DFT results

* otherwise H-covered Si(001)-2×1, reaction C2H4(g) → C2H4* (addition to dangling bonds; one C atom bonds to each site) at the two atoms of one dimer (bare Ge and bare Ge), 2.36 nm² cell: r2SCAN+rVV10 length of the new C-Ge bond in the product (shorter of two) 2.02 Å, length of the new C-Ge bond in the product (longer of two) 2.02 Å